Calculations on CrRh3O6 (R3, No. 146) with HSE06 yield a theoretical Eg^dir of 2.95 eV and a ρ of 7.42 g/cc.
With HSE06, we obtain for Ac4Ni3Pt2Hf5Ge4As2F10 (R3m, No. 160) a theoretical Eg^dir of 1.16 eV, a ρ of 9.69 g/cc and a signed distance to the hull of all other phases (positive above) of 23 meV atom⁻¹.
Calculations on Sr2SeO5 (C2/m, No. 12) (no spin) with r²SCAN yield a theoretical Eg^dir of 1.50 eV.
Calculations on Fe3Ga5O12 (Pm, No. 6) with HSE06 yield a theoretical Eg^dir of 3.78 eV.
Calculations on HgAsO3 (P-31m, No. 162) with HSE06 yield a theoretical Eg^dir of 2.92 eV.
With r²SCAN, we obtain for cubic Y2O3 (Ia-3, No. 206) a theoretical Eg^dir of 4.70 eV. In experiments on it, the band gap is 5.5 eV.
Calculations on YAl2N3 (Cmc2_1, No. 36) with HSE06 yield a theoretical Eg^dir of 3.55 eV.
With r2SCAN+rVV10, we obtain for GeBN2Cl (P1, No. 1) a theoretical Eg^dir of 3.04 eV.
Calculations on TcAs4 (P-1, No. 2) with HSE06 yield a theoretical Eg^dir of 1.23 eV, a bandgap calculated with spin–orbit coupling (SOC) of 0.91 eV, a ρ of 6.92 g/cc and a signed distance to the hull of all other phases (positive above) of -16 meV atom⁻¹.
With HSE06, we obtain for Be2AlO2N (P3m1, No. 156) a theoretical Eg^dir of 6.79 eV.
With HSE06, we obtain for Fr3OI (Pm-3m, No. 221) a theoretical Eg^dir of 0.93 eV.
With HSE06, we obtain for AgScS2 (P3m1, No. 156) a theoretical Eg^dir of 3.08 eV and a bandgap calculated with spin–orbit coupling (SOC) of 2.54 eV.
Calculations on TlAgHgTe2 (Pnma) with r2SCAN+rVV10 yield a theoretical Eg^dir of 0.52 eV.
With r2SCAN+rVV10, we obtain for InBS3 (Cc, No. 9) a theoretical Eg^dir of 2.42 eV.
With HSE06, we obtain for In2GeS (I-42d, No. 122) a theoretical Eg^dir of 0.68 eV and a bandgap calculated with spin–orbit coupling (SOC) of 0.66 eV.
Calculations on In7Pa3O18 (P-1, No. 2) with HSE06 yield a theoretical Eg^dir of 3.82 eV.